Calculated properties

Crystal, Case, Method, Remark, "Mean Bader charge of the cations in cation layer 1, counted inward from the surface and averaged over the two faces [e]", "Mean Bader charge of the cations in cation layer 2, counted inward from the surface and averaged over the two faces [e]", "Mean Bader charge of the cations in cation layer 3, counted inward from the surface and averaged over the two faces [e]"
"antipolar o-ZrO₂ (211) film (Pbca, freestanding, 5 cation layers thick)", "hkl for a 10.1 × 5.3 × 5.1 Å cell, ε_biax = -1.5%, bare", r²SCAN+rVV10, not checked against measurements, 2.65, 2.68, 2.68